Simulation summary

[r2SCAN meta-GGA] wurtzite GaN (P63mc, No. 186), complex formed by a substitutional F impurity at the N site and a substitutional Ca impurity at the Ga site (F_{N}–Ca_{Ga}), defect charge of -1 (remark: such values missed their lab check, which had only other elements): initial-state chemical shift of the gallium 2p binding energy for one atom 2.2 Å from the centre of the defect, referenced to the perfect lattice = -0.03 eV, initial-state Ga 2p ΔBE referenced to the defect-free host (1 atom, distance to defect center 2.5 Å, algebraic minimum over 2 nonequivalent sites at that distance) = -0.55 eV, Ga 2p BE shift vs. defect-free bulk in the initial-state approximation (single atom 2.5 Å from the defect centre, higher-valued of 2 environments at this distance) = 0.21 eV, initial-state chemical shift of the gallium 2p binding energy for one atom 3.1 Å from the centre of the defect, referenced to the perfect lattice = -0.47 eV, initial-state chemical shift of the gallium 2p binding energy for one atom 3.2 Å from the centre of the defect, referenced to the perfect lattice = -0.51 eV, initial-state chemical shift of the gallium 2p binding energy for one atom 3.4 Å from the centre of the defect, referenced to the perfect lattice = -0.52 eV